DFT results

[r2SCANh] Na2LiWO3F3 (R3, #146) (remark: doubtful: the cell and its end members may not have kept one structure): mixing enthalpy with respect to R3 Na3WO3F3 and R3 Li3WO3F3 = 8.861 meV atom⁻¹